Compound  Space group  Method  Remark  Result
La3SeO3  R-3  r2SCAN meta-GGA  -  calculated band gap 0.29 eV
YAl3N4  Pm-3m  DFT (PBEsol)  doubtful: the cell and its end members may not have kept one structure  energy of mixing from YN and AlN in the Fm-3m structure 430.8 meV/atom